GGA-PBEsol predicts that layered LiCoO2 (R-3m) (remark: doubtful) has a static dielectric constant ε0 of 16.3. GGA-PBEsol gives 2H-CSi (under biaxial strain of +3% in the (0001) plane, other dimensions fixed) a static dielectric constant ε0 of 10.9. Measurements on unstrained CSi (phase not stated) find a static permittivity of 10.2 (at low temperatures).